Task: estimate the r2SCAN+rVV10 result for the reaction Cl* + AsH3 → AsH2* + HCl on Cl-capped silicon (100)-(2×1) surface, one Cl on each atom of the dimers (1.18 nm² cell).
Answer: newly formed As-Si bond length in the product 2.38 Å

Task: estimate the r2SCAN+rVV10 result for the reaction AsH2C(CH3)3(g) → AsHC(CH3)3* + H* (dissociative adsorption; AsHC(CH3)3 goes to the Si atom and H to the Ge atom) at neighbouring atoms of two dimers in one row (bare Si and bare Ge) on clean Si(001)-2×1 (2.36 nm² cell) (remark: a state with two lone dangling bonds may have a lower, spin-polarized form).
Answer: new As-Si bond length in the product 2.38 Å and new H-Ge bond length in the product 1.53 Å